MoB2O6 (P2/c)
functional: r²SCAN
formation energy: -2.29 eV per atom

orthorhombic Li3TiTaSi2O10 (Cmme)
functional: GGA-PBEsol
formation energy: -2.76 eV per atom

PbCl2-type barium diiodide
functional: r²SCAN
formation energy: -2.09 eV per atom
expt.: formation enthalpy = -2.09 eV/atom (298 K)

Mg2PtGa (Fm-3m)
functional: r²SCAN
formation energy: -0.52 eV per atom

cubic Tl2VF7 (Fd-3m)
functional: r²SCAN
formation energy: -2.56 eV per atom

Co3BeSi2P2 (R-3m)
functional: r²SCAN
formation energy: -0.34 eV per atom

trigonal ScRh3Ge2 (P-3m1)
functional: r²SCAN
formation energy: -0.77 eV per atom

V9Te8 (P3m1)
functional: r²SCAN
formation energy: -0.46 eV per atom